Computed values

Calculations on Ni2Ag3Cu2Ga (Pmmm) (at 9 GPa) with PBE yield a N(EF) of 0.280 states/eV per atom.

Calculations on Mg3Au (P63/mmc) with revPBE (remark: doubtful: the k-mesh, or the interpolation on it, may be too coarse) yield a N(EF) of 0.264 states/eV per atom.

With MS2, we obtain for hcp molybdenum a N(EF) of 1.200 states/eV per atom, a mean magnitude of the group velocity on the Fermi surface of 5.489 10⁵ m/s and an E − E_bcc of 480.1 meV per atom.

With PBE, we obtain for PtNi3Ge4 (Pm) ((001) plane strained biaxially by +4.5%) a N(EF) of 0.306 states/eV per atom, a total energy per atom referenced to zero strain of 32.16 meV per atom and an average in-plane normal stress (+ tensile, − compressive) of 7.405 GPa.

Calculations on TiCo (P4/nmm) with PBEsol yield a N(EF) of 1.046 states/eV per atom, a mean magnitude of the group velocity on the Fermi surface of 2.058 10⁵ m/s, a spin polarization near EF of -17.62 % and a maximum spin magnetic moment on a single atom of 1.037 μB.

Calculations on Ta2SiGe (Pmmm) with PBEsol yield a N(EF) of 0.442 states/eV per atom, a mean magnitude of the group velocity on the Fermi surface of 7.362 10⁵ m/s, a G_VRH of 80.29 GPa, a Hill Young's modulus EH of 210.4 GPa, an isotropic Poisson ratio (VRH) of 0.310 and an isotropic aggregate VP of 4.916 km s⁻¹.

Calculations on InGaSbAs (R3m) with WC yield a N(EF) of 0.097 states/eV per atom.

With PW91, we obtain for Sn4CuAu3 (P-3m1) a N(EF) of 0.345 states/eV per atom.

With BLYP, we obtain for Ba2TiMnO6 (P4/mmm) (with the lattice vectors of Ba2ZrMnO6) a N(EF) of 0.196 states/eV per atom, a spin polarization near EF of 57.92 % and a maximum spin magnetic moment on a single atom of 2.752 μB.

Calculations on Hf5CN4 (I4/m) with revTPSS yield a N(EF) of 0.245 states/eV per atom.

Calculations on CoB (cobalt monoboride) (Cmcm) with PBEsol yield a N(EF) of 0.346 states/eV per atom and a mean magnitude of the group velocity on the Fermi surface of 3.202 10⁵ m/s.

With PBEsol, we obtain for a sheet of ReSSe (on the lattice of WSSe) a N(EF) of 1.215 states/eV per atom.

With PBEsol, we obtain for AuCuPd (P2/m) (shear strain of +2.4% between the [100] and [010] directions) a N(EF) of 0.330 states/eV per atom, a total energy per atom referenced to zero strain of 2.147 meV per atom and a shear stress σs of 1.946 GPa.

Calculations on WVS2Te2 (P3m1) with PBE yield a N(EF) of 0.275 states/eV per atom, a spin polarization near EF of -51.84 % and a maximum spin magnetic moment on a single atom of 0.842 μB.

Calculations on FeNbSe4 (Cm) ((100) plane strained biaxially by -1%) with PBE+D3(BJ) yield a N(EF) of 0.330 states/eV per atom, a total energy per atom referenced to zero strain of 2.125 meV per atom and an average in-plane normal stress (+ tensile, − compressive) of -1.742 GPa.

Calculations on CoSb6Te2 (P-62m) with rVV10 yield a N(EF) of 0.626 states/eV per atom.